Calculations on ThLi2K2O4 (space group No. 12) with GGA-PBEsol (remark: doubtful) yield a hole mass (harmonic mean over directions) of 4.376 m_e.

With LMBJ, we obtain for IrNaSSe (space group No. 160) a hole mass (harmonic mean over directions) of 1.128 m_e.

Calculations on KNaAsH (space group P3m1) with r²SCAN yield a hole mass (harmonic mean over directions) of 0.929 m_e.

With HSE06+D3(BJ), we obtain for In3TlH4S4 (space group No. 1) a hole mass (harmonic mean over directions) of 1.673 m_e, a highest zone-centre vibration of the computed cell of 4294 cm⁻¹ and an energy of mixing from InHS and TlHS in the P-1 structure of -5.100 meV/atom.

With GGA-PBEsol, we obtain for Mg2LaAgF8 (space group I4/mmm) a hole mass (harmonic mean over directions) of 6.168 m_e.

With GGA-PBEsol, we obtain for YAgS2 (space group C2) a hole mass (harmonic mean over directions) of 0.587 m_e, a shear modulus (Hill average) of 27.29 GPa, a Young's modulus (Hill average) of 73.15 GPa, a Poisson's ratio (Hill average) of 0.340 and a longitudinal speed of sound in a polycrystal of 4.698 km/s.

With LDA, we obtain for Zr3S5Te (space group No. 157) (remark: doubtful: the gap is so narrow that the bands may be inverted) a hole mass (harmonic mean over directions) of 0.458 m_e.

With rMS-RPBEl, we obtain for titanium orthosilicate (space group No. 65) a hole mass (harmonic mean over directions) of 1.836 m_e.

Calculations on Cd2RaP2 (space group No. 164) with WC yield a hole mass (harmonic mean over directions) of 0.108 m_e.

Calculations on TlCuI4 (space group No. 82) with N12 (remark: doubtful: it relaxed to a cell whose proportions differ from the given one's by over 8%) yield a hole mass (harmonic mean over directions) of 1.204 m_e.

With AM05, we obtain for Al2Si2O7 (space group No. 12) a hole mass (harmonic mean over directions) of 1.919 m_e.

Calculations on AlB2N2P (space group I-4m2) with WC yield a hole mass (harmonic mean over directions) of 0.392 m_e.